r2SCAN+rVV10 run on Mo(211) + 6.2 N/nm² (adsorbed on the bare surface), surface area of 0.97 nm² per cell (remark: from a provisional projection; r2SCAN+rVV10's magnetism here may be an artefact) finished: arithmetic mean of the N-Mo ICOHP over added N atoms bonded to 3 Mo = -5.41 eV, mean ICOBI per N–Mo bond, added N with 3 Mo neighbors = 0.81